formula & symmetry & method & remark & energy of mixing from Sr2CoMnO5 and Ba2CoMnO5 in the P4/mmm structure [meV/atom] \\
\hline
BaSrCoMnO5 & Pmmm & LDA+U & doubtful: it includes the strain energy of another functional's geometry & -30.15 \\